First-principles data

formula; symmetry; case; method; atomic volume [Å³/atom]
Ti2TaNbC4; P2/m; -; r2SCAN+SOC; 11
PdAu; I4₁/amd; -; LAK; 18
Ca₂H₂O₂ClBr; P3m1; -; SevenNet-0 (machine-learned potential); 17
PbSnGe₇Si; Cm; -; PET-OMAD-S (machine-learned potential); 25
ZrHf₂CN₂; Fmmm; -; DFT-r2SCAN; 12
Al₅Ir₄Mo; P4/mmm; -; HSEsol; 13
AlIn₂Ca₃; Cmmm; -; BEEF-vdW; 28
TiMo₂Si₃; Amm2; -; rev-vdW-DF2; 14
Ga2PN; P4/mmm; +1.2% biaxial strain in the (001) plane; DFT-PBEsol; 13
Mg3HgS2Te2; P3m1; -; OFR2; 28
ScBaP; P4/nmm; -; r2SCAN+SOC; 32
SrMgSe4; I222; -; MACE-MPA-0 (machine-learned potential); 27